Calculations on the reaction Cu(cod)* → Cu(cyclo[CH2CH2CHCHCH2CHCHCH])* + H* on Al/Cu-terminated θ-CuAl2(101) (cod: 1,5-cyclooctadiene) with RPBE//rev-vdW-DF2 (remark: this method puts whole depositions too far uphill) yield an energy change of the surface reaction, each species adsorbed on its own of 0.27 eV.